{"formula": "hcp Ag", "sg": "P63/mmc", "case": "(10-10) facet, 7.5 Å film", "xc": "revPBE", "remark": "doubtful", "electronic DOS in a window of about ±0.2 eV centered on the Fermi energy [states/eV per atom]": 0.271}
{"formula": "BiSbTe3", "sg": "R3m", "case": "2D sheet, 3 layers", "xc": "r2SCAN+rVV10", "remark": "doubtful", "CBM depth below vacuum [eV]": 4.27}